Simulation summary

crystal, space group, theory, bulk modulus [GPa]
MnRh5Cu2, I4/mmm, r²SCAN, 217